Calculated properties

compound  symmetry  system  theory  remark  substitution energy [eV]
Y2Au3Ga4Al  C222  Zn substituting for Ga (site 3 of 3), 1 in 12  PBEsol  -  0.38
MgCu2SiSe4  Pmn21  Re substituting for Si, 1 in 4  HSE06  doubtful: it includes the strain energy of another functional's geometry  3.03
Ti₄Al₃  Cmmm  zinc on the aluminum site (Zn_Al), substituted fraction x = 1/12  r2SCAN+rVV10  -  0.29
Na3AlF6  P21/c  Ge substituting for Al, 1 in 4  WC  doubtful: it includes the strain energy of another functional's geometry  6.46
AuAg₈In₃  P3m1  cadmium on the silver site (Cd_Ag) (site 7 of 8), substituted fraction x = 1/32  r2SCAN+rVV10  doubtful: it includes the strain energy of another functional's geometry  -0.10
Sb₂S₂Te  R3m  bismuth on the antimony site (Bi_Sb) (next to 3 S and 3 Te), substituted fraction x = 1/14  PET-OMat-S (machine-learned potential)  doubtful: it includes the strain energy of another functional's geometry  -0.57
YCo₂Ge₂  Cmme  palladium on the cobalt site (Pd_Co) (5-fold site), substituted fraction x = 1/12  r²SCAN  -  -0.81
Zr₄GaSb  P4/mcc  mercury on the gallium site (Hg_Ga), substituted fraction x = 1/4  AM05  doubtful: it includes the strain energy of another functional's geometry  0.97
Al₄HfZr₂C₆  R3m  indium on the aluminum site (In_Al) (site 2 of 4), substituted fraction x = 1/16  PBEsol  -  2.20
delafossite AgAlO₂  R3̄m  phosphorus on the oxygen site (P_O), substituted fraction x = 1/26  MACE-MPA-0 (machine-learned potential)  -  5.93
Nb₄Mo₅  I4/mmm  vanadium on the niobium site, substituted fraction x = 1/12  r²SCAN  -  0.13
BaY2O4  Cmcm  La substituting for Ba, 1 in 4  PET-MAD-S 1.6 (machine-learned potential)  -  -0.65
Tl3BO3  P63/m  Si substituting for B, 1 in 4  mBEEF  doubtful: it includes the strain energy of another functional's geometry  1.24
Sr₂Ag₃ZnAl₄  C222  gold on the silver site (Au_Ag) (4-fold site), substituted fraction x = 1/9  PET-OMat-S (machine-learned potential)  -  -0.93
ZrSn4S6Se4  P3m1  P substituting for S (site 4 of 6), 1 in 18  PET-OMat-S+D3(BJ) (machine-learned potential)  -  1.94
B₇P₂As₃Sb₂  R3m  nickel on the boron site (Ni_B) (next to 1 As and 3 P), substituted fraction x = 1/28  MACE-MPA-0 (machine-learned potential)  -  0.52
PbTi3O7  P21/m  Sb substituting for Pb, 1 in 4  AM05  doubtful: it includes the strain energy of another functional's geometry  0.95
rock-salt GaTe  Fm3̄m  zinc on the gallium site (Zn_Ga), substituted fraction x = 1/27  r²SCAN  doubtful  -0.30
FeSi-type RuGe  -  indium on the ruthenium site (In_Ru), substituted fraction x = 1/16  HSE06  doubtful: it includes the strain energy of another functional's geometry  2.60
LaAuO  P4/nmm  zinc on the gold site (Zn_Au), substituted fraction x = 1/16  vdW-DF2  doubtful: it includes the strain energy of another functional's geometry  0.67
ordered HgS₀.₂₅Se₀.₇₅  P3m1  arsenic on the sulfur site (As_S), substituted fraction x = 1/4  PBEsol  -  1.07
CaRh₃O₄  Pm3̄n  boron on the oxygen site (B_O), substituted fraction x = 1/16  SevenNet-0 (machine-learned potential)  -  3.87
Zr₂Sn₂PtS₁₀  P3̄m1  indium on the zirconium site (In_Zr), substituted fraction x = 1/6  optB88-vdW  doubtful: it includes the strain energy of another functional's geometry  4.56
rhombohedral LaCuO₃  -  phosphorus on the copper site (P_Cu), substituted fraction x = 1/8  SevenNet-l3i5 (machine-learned potential)  -  -5.47
Cs₂GeSe₄  C2/m  barium on the cesium site (Ba_Cs) (site 2 of 2), substituted fraction x = 1/12  r²SCAN  -  -0.54
Ni3B  P1  Cu substituting for Ni (next to 3 B and 10 Ni), 1 in 24  PBEsol  -  0.38
Al₇P₂AsSb₄  R3m  silicon on the antimony site (Si_Sb) (site 1 of 4), substituted fraction x = 1/16  r2SCAN+D3(BJ)  doubtful: it includes the strain energy of another functional's geometry  1.01
RhBiSe  P2₁3  ruthenium on the rhodium site (Ru_Rh), substituted fraction x = 1/8  SevenNet-0 (machine-learned potential)  -  0.51
grossite CaAl₄O₇  -  carbon on the oxygen site (C_O) (site 1 of 4), substituted fraction x = 1/28  LDA  doubtful: it includes the strain energy of another functional's geometry  9.67
Y3BiO6  R-3  La substituting for Y, 1 in 12  vdW-DF2  doubtful: it includes the strain energy of another functional's geometry  0.42
fischesserite (Ag₃AuSe₂)  -  mercury on the gold site (Hg_Au), substituted fraction x = 1/4  PBEsol  doubtful  0.37
Sn₂WMo₂S₁₀  P1  indium on the tin site (In_Sn), substituted fraction x = 1/4  LDA  doubtful: it includes the strain energy of another functional's geometry  0.20